First-principles data

rubidium vanadium oxide (Rb3V5O14) (P31m) by DFT (r2SCAN) => pressure coefficient of the band gap dE_g/dP 17.0 meV/GPa, computed derivative of the band gap with respect to ln V -0.44 eV, computed volume deformation potential of the minimum direct band gap -0.42 eV, bulk modulus under hydrostatic loading 25.7 GPa
O3-NaCoO2 (R-3m) by r2SCAN+U => pressure coefficient of the band gap dE_g/dP 9.8 meV/GPa, computed derivative of the band gap with respect to ln V -1.53 eV, computed volume deformation potential of the minimum direct band gap -1.23 eV, bulk modulus under hydrostatic loading 156 GPa
AgCuAsO4 (I-4) by DFT (r2SCAN) => pressure coefficient of the band gap dE_g/dP 31.9 meV/GPa, computed derivative of the band gap with respect to ln V -1.54 eV, computed volume deformation potential of the minimum direct band gap -1.68 eV, d ln M/d ln V 0.21, bulk modulus under hydrostatic loading 48.3 GPa
1T-TiS2 by r2SCAN+rVV10 => pressure coefficient of the band gap dE_g/dP -56.8 meV/GPa, computed derivative of the band gap with respect to ln V 1.84 eV, computed volume deformation potential of the minimum direct band gap 0.46 eV, bulk modulus under hydrostatic loading 32.4 GPa; vs experimental value: bulk modulus = 45.9 GPa
rock-salt PbSe by r2SCAN+rVV10 => pressure coefficient of the band gap dE_g/dP -63.0 meV/GPa, computed derivative of the band gap with respect to ln V 3.41 eV, computed volume deformation potential of the minimum direct band gap 3.41 eV, bulk modulus under hydrostatic loading 54.2 GPa; vs experimental value: pressure slope of the gap = -80 meV/GPa, bulk modulus = 54 GPa (cubic, from elastic constants)
ordered Mg0.75Zn0.25O (P-43m) by DFT (r2SCAN) => pressure coefficient of the band gap dE_g/dP 33.5 meV/GPa, computed derivative of the band gap with respect to ln V -4.39 eV, computed volume deformation potential of the minimum direct band gap -4.40 eV, bulk modulus under hydrostatic loading 131 GPa
NbAsO4 (P-1) by DFT (r2SCAN) => pressure coefficient of the band gap dE_g/dP 1.1 meV/GPa, computed derivative of the band gap with respect to ln V -0.05 eV, computed volume deformation potential of the minimum direct band gap -0.05 eV, bulk modulus under hydrostatic loading 41.4 GPa
alpha'-Sr2SiO4 (Pnma) by DFT (r2SCAN) => pressure coefficient of the band gap dE_g/dP 80.1 meV/GPa, computed derivative of the band gap with respect to ln V -6.95 eV, computed volume deformation potential of the minimum direct band gap -6.95 eV, bulk modulus under hydrostatic loading 86.7 GPa
beta-Gd2B4O9 by DFT (r2SCAN) => pressure coefficient of the band gap dE_g/dP 50.4 meV/GPa, computed derivative of the band gap with respect to ln V -7.76 eV, computed volume deformation potential of the minimum direct band gap -7.81 eV, d ln M/d ln V 0.01, bulk modulus under hydrostatic loading 154 GPa
CaLaO(BO3) (Pnma) by DFT (r2SCAN) => pressure coefficient of the band gap dE_g/dP 29.2 meV/GPa, computed derivative of the band gap with respect to ln V -2.94 eV, computed volume deformation potential of the minimum direct band gap -2.94 eV, bulk modulus under hydrostatic loading 101 GPa
C12H16Cs2N12O16Zn (C2/m) by r2SCAN+rVV10 => pressure coefficient of the band gap dE_g/dP -37.5 meV/GPa, computed derivative of the band gap with respect to ln V 0.91 eV, computed volume deformation potential of the minimum direct band gap 0.91 eV, bulk modulus under hydrostatic loading 24.3 GPa
NaGe3P3 (Pmc21) by DFT (r2SCAN) => pressure coefficient of the band gap dE_g/dP -53.3 meV/GPa, computed derivative of the band gap with respect to ln V 1.61 eV, computed volume deformation potential of the minimum direct band gap 0.85 eV, bulk modulus under hydrostatic loading 30.1 GPa